{"formula": "low-density a-InGaZnO4 model with ρ = 5.24 g·cm⁻³", "case": "O atom (bonded to 2 Ga and 1 Zn at 1.83 to 2.03 Å), defect-free, melt-quenched sample 4", "xc": "r2SCAN with semicore states", "remark": "such values missed their lab check; a learned potential made the glass; the sign means little, as η is near 1", "¹⁷O quadrupolar coupling constant C_Q [MHz]": -4.07}